Computed values

We ran r2SCAN on an O atom (bonded to 1 In, 1 Ga and 2 Zn; to 2 In, 1 Ga and 1 Zn without the defect; 3.90 Å from the defect) at an O vacancy holding two H (charge +2; as one H on metal and a hydroxyl; the missing O was bonded to 3 In; nearest metals In at 2.0 Å, In at 2.1 Å, In at 2.3 Å, Zn at 3.1 Å and In at 3.2 Å) in InGaZnO4 with an amorphous structure (remark: not checked against measurements; a learned potential made the glass; without the cell's charged background, about 0.2 eV higher per unit of positive charge; with the core hole its sign may differ) and found that its initial-state contribution to the O 1s binding energy shift from the average over O atoms in the defect-free film is 0.04 eV and its initial-state O 1s core-level binding energy shift relative to the same atom in the defect-free structure is 0.00 eV.